When the recoil ejection of GeHSiCl3 from the surface of Si0.5Ge0.5(100)-(2×1), with one H on each dimer atom, then modified (added HCl: 3.3 per nm²) (kick along the outward normal to the group GeHSiCl3 as a whole, which has 1 Ge-Ge and 1 Ge-Si bonds to the surface and whose Ge lies 3.46 Å below the highest atom, 1.22 nm² cell at 0 K, one trajectory after a recoil of 9.963 eV) is calculated with r2SCAN molecular dynamics, the force pulling the GeHSiCl3 back (at 18.39 fs) is 2.56 eV/Å, the force pulling the GeHSiCl3 back (at 35.99 fs) is 3.13 eV/Å, the force pulling the GeHSiCl3 back (at 55.79 fs) is 3.07 eV/Å, the force pulling the GeHSiCl3 back (at 90.99 fs) is 0.60 eV/Å, the force pulling the GeHSiCl3 back (at 126.19 fs) is 0.21 eV/Å and the force pulling the GeHSiCl3 back (at 137.19 fs) is 0.74 eV/Å.